First-principles data

the reaction SiH4* + F* → SiH3* + HF* on Si-terminated HfSi(210) (axes b < c < a)
functional: harmonic transition-state theory on rev-vdW-DF2
remark: this method missed its lab check on barriers
log10 of the forward rate constant in s⁻¹ (200 °C, per site at unit coverages): -3.7
log10 of the forward rate constant in s⁻¹ (300 °C, per site at unit coverages): -0.7
log10 of the forward rate constant in s⁻¹ (400 °C, per site at unit coverages): 1.5
log10 of the backward rate constant in s⁻¹ (300 °C, per site at unit coverages): 10.8

m-zirconium dioxide, Nb–Si defect pair (NbZr–SiZr), charge 0, spin 1/2, about C1 symmetry, nucleus: O with 3 Zr at 2.13 to 2.21 Å and 1 Nb at 2.24 Å, 2.24 Å from the atom with the most spin
functional: HSE06
principal ¹⁷O hyperfine value (smallest in size): -2.55 MHz
principal ¹⁷O hyperfine value (middle in size): 3.86 MHz
principal ¹⁷O hyperfine value (largest in size): 5.13 MHz
core-polarization part of the isotropic ¹⁷O hyperfine coupling: 0.52 MHz

monoclinic HfO2 (space group P21/c), S on O's site next to S on O's site, charge +1, spin 1/2, on the O site with 3 Hf at a mean 2.08 Å and the O site with 3 Hf at a mean 2.08 Å, about C1 symmetry, nucleus: O with 4 Hf at 2.08 to 2.27 Å, 6.97 Å from the atom with the most spin
functional: HSE06
remark: this charge is never the stable one
net p spin on the atom (in its PAW sphere): 0.007 electrons

β-Si3N4(0001) with surface densities of 6.0 nm⁻² for NH2 and 6.0 nm⁻² for NH, band of the C-O stretch of CO bonded to Ru (the lower in wavenumber of 2 such; one mode per cell) at the reacting site after the step Ru(dmbd)(CO)3 → Ru(dmbd)(CO)2* + CO (dmbd = 2,3-dimethylbutadiene), 1.5 nm² cell
functional: rev-vdW-DF2
remark: the product may have lower forms
mean length of the stretching bonds: 1.172 Å

clean In0.5Ga0.5As(110) surface, surface As atom (bonded to Ga and 2 In, and to Si of the adsorbate; 0.5 Å below the adsorbate-free surface's top heavy atom) beside reacted Si2Cl6 (split into Cl5Si2 (on As) and Cl (on Ga)), coverage 0.69 per nm²
functional: r²SCAN ΔSCF on r²SCAN+rVV10 geometries
remark: its lab check passed, but had no case like this; the alloy is an ordered stand-in; its calibration, in a metal, may not carry over; other products may be lower
core-level As 3d5/2 binding energy (from the vacuum level of the adsorbate-free surface, calibrated to one measured line): 45.94 eV

amorphous In-Ga-Zn oxide (In:Ga:Zn = 2:1:2), Ga atom (neighbours O at 1.89, 1.92, 1.92 and 1.98 Å; H at 1.75 Å; nearest metal Ga at 2.98 Å; 1.75 Å from the defect) at interstitial H (charge -1; as H on metal; nearest metals Ga at 1.7 Å, In at 1.8 Å, Zn at 3.0 Å, In at 3.0 Å and Zn at 3.1 Å)
functional: HSE06 ΔSCF on r²SCAN geometries
remark: not checked against measurements; a learned potential made the glass; usually not the lowest form at this charge; includes a lasting rearrangement of the glass; without the cell's charged background, about 0.2 eV higher per unit of positive charge
core-level Ga 2p binding-energy shift (relative to its element's mean in the defect-free film): 0.00 eV

the gas-phase ligand exchange TiH2CpCl + SiH4 → TiH3Cp + SiH3Cl
functional: CCSD(T)//ωB97X-D3(BJ)
remark: not checked against measurements
reaction enthalpy at 298 K: 139.1 kJ/mol

a 6-layer stack of MoS2 in AbA CaC AbA BcB CaC AbA stacking, sites lettered from the bottom, anions in capitals
functional: r²SCAN+rVV10
spacing between the facing atomic planes of layers 1 and 2 (from the bottom): 3.105 Å
spacing between the facing atomic planes of layers 2 and 3 (from the bottom): 3.095 Å
spacing between the facing atomic planes of layers 3 and 4 (from the bottom): 3.092 Å
spacing between the facing atomic planes of layers 4 and 5 (from the bottom): 3.095 Å
spacing between the facing atomic planes of layers 5 and 6 (from the bottom): 3.104 Å

amorphous InZnO_x (In/Zn = 1/2), O atom (bonded to 2 In and 2 Zn at 1.95 to 2.21 Å), defect-free, quenched sample 3
functional: HSE06 on r²SCAN geometries
remark: such values missed their lab check; a learned potential made the glass
quadrupole coupling C_Q of ¹⁷O: -1.41 MHz

θ-CuAl2 (211) twin boundary with Ag replacing Al, 1.36 solute atoms per nm²
functional: LAK + Landauer transport
remark: the same calculation in r2SCAN missed its lab check on pure metals' clean boundaries; may include another fault beside the boundary; may not be converged
specific resistance added to the clean boundary's: 0.117 fΩ m²
specific resistance: 1.07 fΩ m²
mean electron reflection probability: 49.8 %
Landauer conductance per area: 0.4678 ×10¹⁵ S/m²

HfS2 (P-3m1) with V on 2.08% of the Hf sites (3.1×10²⁰ cm⁻³), bulk layered crystal, periodic array of neutral dopants, at the undoped r2SCAN+rVV10 lattice, no spin-orbit coupling
functional: r²SCAN on r²SCAN+rVV10 geometries
remark: not checked against measurements
calculated mean energy of the majority-spin V d level in the gap (above the valence band edge): 0.57 eV
calculated bottom of the majority-spin V d level in the gap (above the valence band edge): 0.54 eV
calculated top of the majority-spin V d level in the gap (above the valence band edge): 0.59 eV
filling of the majority-spin V d level in the gap: 0.0 %
share on V of the majority-spin V d level in the gap: 78 %

anatase TiO2 with 4 Sb for Ti and 1 Ti vacancy in 16 formula units, lowest arrangement found, stress-free, space group P1
functional: r²SCAN+rVV10
remark: not checked against measurements
effective coordination number of Sb: 5.9
largest displacement of Sb from its ideal site: 0.08 Å
largest displacement of O from its ideal site: 0.39 Å

cubic indium(III) oxide, Co at the In position (CoIn), charge -1, spin 3/2, on the In site with 6 O at a mean 2.19 Å, about C2 symmetry, nucleus: In with 6 O at 2.15 to 2.24 Å, 3.32 Å from the atom with the most spin, mean of 2 alike
functional: r²SCAN on HSE06 geometries
net spin on the atom (in its Voronoi cell): -0.001 electrons

gaseous CrO2Cl2, name: dichlorodioxochromium
functional: G0W0@ωB97X-D3(BJ)//ωB97X-D3(BJ)
remark: not checked against measurements
binding energy of occupied level 7 (counted from the highest, with levels of like energy grouped): 14.8 eV
binding energy of occupied level 8 (counted from the highest, with levels of like energy grouped): 15.1 eV
binding energy of occupied level 9 (counted from the highest, with levels of like energy grouped): 15.4 eV
binding energy of occupied level 10 (counted from the highest, with levels of like energy grouped): 15.9 eV
binding energy of occupied level 11 (counted from the highest, with levels of like energy grouped): 16.1 eV
binding energy of occupied level 12 (counted from the highest, with levels of like energy grouped): 25.7 eV

am-InGaZnO4, Zn atom (neighbours O at 1.83, 1.86 and 1.97 Å; nearest metal Zn at 2.76 Å; 3.94 Å from the defect) at interstitial H (charge +1; as a hydroxyl; nearest metals Zn at 2.6 Å, In at 2.6 Å, Ga at 2.6 Å, In at 2.7 Å and Zn at 2.8 Å)
functional: r2SCAN
remark: not checked against measurements; a learned potential made the glass; includes a lasting rearrangement of the glass; without the cell's charged background, about 0.2 eV higher per unit of positive charge; with the core hole its sign may differ
initial-state Zn 1s binding-energy shift (relative to its element's mean in the defect-free film): 0.78 eV
initial-state Zn 1s binding-energy shift (relative to the same atom without the defect): 0.82 eV

slab of Ge(111) whose top-layer atoms are each capped with one H, etch step (*Ge)GeH(OH)2 + HF(g) + H2O(g) → *GeH + GeHF(OH)2(g) + H2O(g) (HF breaking the last Ge-Ge back bond, with H2O as the proton's relay), 1.25 nm² cell
functional: RPBE//r²SCAN+rVV10
remark: r2SCAN+rVV10 missed its lab check on barriers
activation barrier (from the adsorbed state): 1.66 eV
transition-state energy (relative to the separated reactants): 1.04 eV
reverse barrier (from the adsorbed products): 1.33 eV
overall barrier (largest rise from any state to a later one, desorption included): 1.66 eV

Al(C2H5)3F adsorbed on Al/Ru-terminated RuAl(110)
functional: rev-vdW-DF2
remark: a bond is so stretched that an adsorbate may be little more than its pieces; some starts fell apart, so it may be short-lived
shortest bond from adsorbate Al to surface Ru: 2.58 Å
shortest bond from adsorbate Al to surface Al: 2.85 Å
shortest bond from adsorbate C to surface Ru: 2.23 Å
shortest bond from adsorbate H to surface Ru: 1.90 Å
longest C-C bond length within the adsorbate: 1.53 Å
C-H bond length within the adsorbate: 1.15 Å

bare Rh(111) surface, band of the umbrella of CH3 bonded to Al (one mode per cell) at the reacting site before the step Cl* + AlMe2* → AlMe2Cl (earlier: AlMe2Cl monomer dissociates at its bond to Cl), 1.0 nm² cell
functional: PBEsol
remark: not checked against measurements
infrared intensity (per cell, field normal to the surface): 5.1 km/mol

orthorhombic rhodium silicide (space group Pnma), dissolved Y, rich limits set by the pure elements or spontaneous vacancies, ignoring other compounds
functional: optB86b-vdW on r²SCAN geometries
remark: the same calculation in r2SCAN missed its lab check; may not be converged with the cell's size; this route is in doubt
equilibrium activation energy of diffusion by Rh vacancies, from its most stable site (Rh-rich): 5.88 eV
equilibrium activation energy of diffusion by Rh vacancies, from its most stable site (Si-rich): 2.12 eV

gaseous Re(OOH)Cl4
functional: ωB97M-V//ωB97X-D3(BJ)
remark: the singlet is spin-contaminated, so the true gap may be twice this; strong spin-orbit coupling is left out
energy of the singlet relative to the triplet: 32.4 kJ/mol

first intermediate in the aqueous cleavage of the Si-Si bond of Si(OH)3-Si(SiH3)(GeH3)2 (a cluster model of SiGe) by water, 3 further explicit waters, in pure water, associative path; at this point: adduct
functional: B3LYP-D4/C-PCM
Si-Si distance (bond to the leaving group): 2.357 Å

reaction Si3H8* → SiH3SiH2* + SiH3* on Si-terminated CoSi2(111) precovered with 1.3 iPr-amd per nm², 1.49 nm² cell, iPr-amd: N,N'-diisopropylacetamidinate
functional: rev-vdW-DF2
remark: this method missed its lab check on clean surfaces' barriers; a lower path, on which other bonds change too, may exist; only an estimate, as no saddle converged; the clean surface's cell may differ in width
energy of the transition state less that on the clean surface, both relative to the gas: 0.04 eV

cubic carbon (space group Fd-3m), N on a lattice site (NC), net spin 0 μB at charge +1 and 1 μB at charge 0
functional: HISS
remark: the carrier changes its orbital on the way; such barriers missed their lab check, and real ones can be far lower
Marcus capture barrier (electron capture at charge +1): 0.06 eV

cubic ordered Mg0.75Cd0.25Te (space group P-43m), Nb at the Mg position (NbMg), an ordered alloy
functional: r²SCAN+rVV10
remark: the spin is unsure
local moment on the Nb atom (charge 0, in its PAW sphere): 1.98 μB